| Formula | Symmetry | Case | experiment | Method | Remark | CBM depth below vacuum [eV] |
|---|---|---|---|---|---|---|
| CaPb2Te3 | - | (010) film, about 10 Å thick, with Zn for the outermost Ca | - | SCAN+rVV10 | - | 4.58 |
| CdZn3S2Se2 | Cm | (010) surface, 4.0 Å film | - | GGA-PBEsol | - | 3.48 |
| Cs3Rb2I5 | C2/m | (100) surface, 7.6 Å film | - | mBEEF | - | 1.90 |
| VGaO4 | C2/m, no. 12 | (001) surface, 6.2-Å-thick slab | - | r2SCAN+D3(BJ)-ATM | - | 4.60 |
| GaBNP | C2/m, no. 12 | 2D form, 1 monolayer | - | r2SCAN+D3(BJ) | - | 3.88 |
| Sr3SiCl2 | Immm, no. 71 | (010) surface, 13.2-Å-thick slab | - | r2SCAN+D3(BJ) | - | 1.27 |
| Hf2N2Se | Immm, no. 71 | (100) surface, 12.4-Å-thick slab | - | TM | - | 3.24 |
| Al2InSb3 | C2, no. 5 | (100) surface, 20.0-Å-thick slab | - | HSE | - | 3.80 |
| HgSb2 | I4_1/amd, no. 141 | (110) surface, 4.1-Å-thick slab | - | DFT-LDA | - | 3.84 |
| MoZnO4 | C2/c, no. 15 | 2D form, 1 monolayer | - | HISS | - | 4.31 |
| ordered Si0.5Ge0.5 | Fmmm, no. 69 | (100) surface, 13.7 Å thick hydrogen-passivated film | - | HSE | - | 3.60 |
| TiSnPtS6 | R3 | sheet, 1 layer | - | DFT-LDA | doubtful | 5.93 |
| FeLaF6 | Fm-3m, no. 225 | (001) surface, 4.3-Å-thick slab | - | HSE | - | 3.94 |
| Cd2HgSSe2 | P3m1 | (11-20) surface, 6.4 Å film | - | r2SCAN+SOC | - | 4.21 |
| AuCaSb | P6_3mc, no. 186 | (10-10) surface, 12.1-Å-thick slab | - | SG4 | - | 3.79 |
| delta-GaSe | P6_3mc, no. 186 | 2D form, 3 monolayers | GaSe (phase not stated): electron affinity 3.35 eV | DFT-LDA | - | 4.14 |